First-principles data

According to rev-vdW-DF2, an ordered monolayer of the thiol C11H24OS (R-SH → RS* + ½ H2, R = 11-hydroxyundecyl) on clean Al(111) (1-molecule cell, 3.63 molecules/nm²) (remark: this kind of calculation missed its lab check; such tilts were far too large) has a chain tilt angle from the surface normal of 49 °.
According to binary-encounter-Bethe (BEB) theory on Hartree-Fock orbitals with an ωB97M-V threshold, gaseous SnMe3(NSi2H6) (name: (disilylamido)trimethyltin) (remark: this method missed its lab check) has a peak value of the total electron ionisation cross-section Q_ion of 22.4 Å².
According to r2SCAN ΔSCF on r2SCAN+rVV10 geometries, a C atom (in C5HF6O2; bonded to 3 F and C; one of 2 alike) of reacted hexafluoroacetylacetone (enol) (split into C5HF6O2 (on Y) and H (on O)) on hydroxylated (111) surface of bixbyite-type Y₂O₃ with a bridging OH coverage of 3.1 nm⁻² (adsorbed at an areal density of 0.52/nm²) (remark: not checked against measurements; other products may be lower; less sure, as electrons probably drifted into a level that the hole pulls down) has a core-level C 1s binding-energy shift relative to C bonded to 3 F and C in gaseous Hhfac, a mean over 2 such atoms of -2.03 eV and a final-state (screening) part of the C 1s shift (relative to C bonded to 3 F and C in gaseous Hhfac, a mean over 2 such atoms) of -1.07 eV.
At the r2SCAN+rVV10 level, the band of the Si-N stretch of NH2 bonded to Si (mixed with the motion of the slab's own bonds; 6 modes per cell) at the reacting site before the step N-H* + HfBr4 → N-HfBr3* + HBr on β-Si3N4(0001) with 6.0 NH2 and 6.0 NH per nm² (1.5 nm² cell) (remark: not checked against measurements) shows an infrared intensity I⊥ (per cell, field perpendicular to the surface plane) of 130 km/mol.